{"formula": "Mg₂Al₂Se₃Te₂", "sg": "P3̄m1", "case": "neutral Xe in an interstitial position, 63-atom simulation cell", "xc": "r2SCAN+D3(BJ)", "maximum atomic displacement in the host lattice [Å]": 0.344}
{"formula": "H₂MnOCl₂", "sg": "Pnma", "case": "N substitutional on O, 1 in every 8 substituted", "xc": "r2SCAN+rVV10", "substitution energy [eV]": 3.49}
{"formula": "YZrAs(100) slab", "sg": "P4/nmm", "case": "10.2 Å thick film", "xc": "MS0", "D(E) averaged from about 0.2 eV below to about 0.2 eV above EF [states/eV per atom]": 0.963}
{"formula": "YRuSi", "sg": "P4/nmm", "case": "Pd substitutional on Ru, 1 in every 8 substituted", "xc": "LDA", "remark": "doubtful: it includes the strain energy of another functional's geometry", "substitution energy [eV]": -0.50}
{"formula": "IrCoRhAl₄", "sg": "Amm2", "xc": "MACE-MPA-0 (machine-learned potential)", "volume per atom [Å^3/atom]": 14.4}
{"formula": "L12 AgCu3", "sg": "Pm-3m", "xc": "OFR2", "R(589 nm) [%]": 64.99, "n(589 nm)": 1.204, "extinction coefficient at 589 nm": 2.984, "n(193 nm)": 1.132, "extinction coefficient at 193 nm": 1.383}
{"formula": "SrNiCuZn", "sg": "R3m", "xc": "r2SCAN+rVV10", "D(E) averaged from about 0.4 eV below to about 0.4 eV above EF [states/eV per atom]": 0.477}
{"formula": "Y₃Zn₂Ga₄", "sg": "C2/m", "xc": "r2SCAN", "D(E) averaged from about 0.4 eV below to about 0.4 eV above EF [states/eV per atom]": 0.450}